compound; symmetry; case; theory; result
NbNiGe(100) surface; Pnma, No. 62; film 9.4 angstroms in thickness; DFT (PBEsol); E_surf 2.84 J/m^2
La2Sc2In2O; I4/mmm, No. 139; V_In^{×} center, 35-site supercell; hybrid DFT (HSE06); density of states within about 0.4 eV of the Fermi energy 0.572 states/eV per atom
FeB4; P63/mmc; (10-10) surface, 9.9 Å film; DFT (r2SCAN); "density of states within about 0.2 eV of the Fermi energy 0.274 states/eV per atom; DOS spin polarization near EF -2.37 %; largest single-site spin moment (m_max) 2.292 μ_B"
CaAg2GeSi(100) surface; I4mm, No. 107; film 8.5 angstroms in thickness; DFT (PBEsol); work function Φ 4.00 eV
ordered LaIn0.5Ga0.5(110) surface; Fm-3m, No. 225; film 8.1 angstroms in thickness; r2SCAN+D3(BJ)-ATM; E_surf 1.02 J/m^2
FeRuAl6; Pmn2_1, No. 31; -; DFT (r2SCAN); V/N 16.2 Å³ per atom
ordered Mg0.2Cd0.8Te; R3m, No. 160; Se_Te center (site 5 of 5), on 1 of 20 sublattice sites; r2SCAN+D3(BJ); "calculated widest DOS gap near the Fermi level EF 1.292 eV; calculated electronic gap between occupied and empty levels 1.292 eV"
SrNi2Ge2; I4/mmm, No. 139; -; HISS; density of states within about 0.2 eV of the Fermi energy 0.425 states/eV per atom
MgCd2O3(100) surface; Cmc2_1, No. 36; film 5.3 angstroms in thickness; DFT (PBEsol); electron affinity 4.42 eV
CaScSb(100) surface; I4/mmm, No. 139; film 6.7 angstroms in thickness; DFT (r2SCAN); "average nearest-neighbor distance ⟨dNN⟩ 3.095 Å; z_max − z_min of the slab's atomic positions 4.940 Å; closest atom–atom distance 2.991 Å"
CdHg5Se6; P31m, No. 157; -; DFT (PBEsol); formation energy per atom -0.25 eV/atom
Pd3AuP8; R-3, No. 148; -; hybrid DFT (HSE06); density of states within about 0.4 eV of the Fermi energy 0.306 states/eV per atom